Cu2Cr2Ti3Se8 in P-3m1 / r2SCAN+rVV10 / mean atomic volume: 20 A^3/atom